{"compound": "bare TiN(100) slab", "system": "reaction HfCl4 → HfCl3* + Cl* at a full inhibitor layer of aniline (bound by aniline → C6H6N* + ½ H2; 4.5 per nm²), surface cell area 1.78 nm², p = 10 Pa", "method": "transition-state theory on optB88-vdW//r2SCAN+rVV10", "remark": "not checked against measurements; from a constrained structure, not a true saddle; other bonds change too; the inhibitors move aside, over an unknown barrier; with estimated vibrations", "log10 of the net rate per site in s⁻¹ at 150 °C, for this reaction in the absence of competing ones": -14.9, "log10 of the net rate per site in s⁻¹ at 250 °C, for this reaction in the absence of competing ones": -12.3, "log10 of the net rate per site in s⁻¹ at 350 °C, for this reaction in the absence of competing ones": -10.4}